Computed values

r²SCAN + transition-state theory with a kT/h prefactor predicts that an O vacancy near the interface of SiO2 on the ±c polar faces of 4H-SiC (3.5 Å into the amorphous SiO2 from interface 1, the Si face, (0001), of 4H-SiC against SiO2, total charge 0, reaction: Si-Si + a free H atom → Si• + H-Si, or a bridge of H) (remark: one path at one site in one model; the products have a lower arrangement; not checked against measurements) has a log10 kr (s⁻¹, ZPE-corrected, T = 125 °C) of -10.7 and a log10 kr (s⁻¹, ZPE-corrected, T = 400 °C) of -0.8.